Computed values

Mg2CdZnO4 in C2 by HSE06@PBE → theoretical band gap 3.52 eV
indium oxychloride, nanosheet by DFT-HSE06 → theoretical band gap 4.26 eV